First-principles data

AM05 run on orthorhombic WP₂ (0 1 0) surface, 5.6 Å film (remark: doubtful: it includes the strain energy of another functional's geometry) finished: surface energy = 1.57 J m⁻²
MACE-MPA-0 (machine-learned potential) run on NiAg₃Al₆ [P3̄m1] finished: G_Hill = 24.94 GPa, isotropic Young's modulus in the Voigt–Reuss–Hill (VRH) scheme = 68.23 GPa, C11 = 133.8 GPa, C12 = 70.63 GPa, C13 = 56.37 GPa, C33 = 142.1 GPa
PW91 run on ordered Cd₀.₅Zn₀.₅O [P4/mmm] finished: E_form = -1.21 eV per atom
AM05 run on HfZrSi₂C₄ [Cm] (remark: doubtful: it includes the strain energy of another functional's geometry) finished: ΔH_mix relative to HfSiC₂ (Cm) and ZrSiC₂ (Cm) = -3.085 meV atom⁻¹
DFT-PBE run on B2 CoFe [Pm-3m], neutral Fe vacancy, 32-atom cell (remark: doubtful) finished: density of states N(E) averaged over approximately EF ± 0.4 eV = 0.562 states/eV per atom, spin polarization near the Fermi level = -47.08 %
DFT-PBEsol run on AlPS4 [I-4] finished: computed largest energy gap near the Fermi level = 2.149 eV, computed highest occupied to lowest unoccupied eigenvalue gap = 2.149 eV
DFT (LDA) run on GaAl4N5 [C2/m], (100) surface, 16.8 Å film (remark: doubtful: it includes the strain energy of another functional's geometry) finished: surface energy = 4.33 J m⁻²
DFT-PBEsol run on HfTa₂Mo₃C₆ [Pm] finished: E_form = -0.37 eV per atom
PET-OMAD-S (machine-learned potential) run on MgSiN₂ (112̄0) surface [P3m1], 10.8 Å film finished: surface energy = 0.88 J m⁻²
DFT-r2SCAN run on HfO₂, (100)-oriented film, about 10 Å thick finished: VBM depth below vacuum = 7.35 eV
HSE06@PBE run on delta-GaSe [P6₃mc], atomically thin sheet, 1 layer finished: E_vac − E_CBM = 3.34 eV; vs observed: GaSe (phase not stated): electron affinity 3.35 eV
BLYP run on half-Heusler MnPtSb (1 1 0) surface, 11.0 Å film (remark: doubtful: it includes the strain energy of another functional's geometry) finished: surface energy = 0.61 J m⁻²
PET-OMat-S+D3(BJ) (machine-learned potential) run on Mo₄S₄SeTe₃ [P3m1] finished: bulk modulus B0 = 57 GPa
PBE+D3(BJ) run on ordered In₀.₈Ga₀.₂As [R3m], Se_As (site 3 of 5), 1 in 20 (remark: doubtful: it includes the strain energy of another functional's geometry) finished: energy of substitution = -0.14 eV
DFT-PBE run on Mo₃S₄Se₂, atomically thin sheet (remark: doubtful) finished: VBM depth below vacuum = 6.00 eV
PBE+D3(BJ) run on K₂NaInP₂ [C2/c], Pb_In, 1 in 4 finished: computed largest energy gap near the Fermi level = 0.450 eV, computed highest occupied to lowest unoccupied eigenvalue gap = 0.000 eV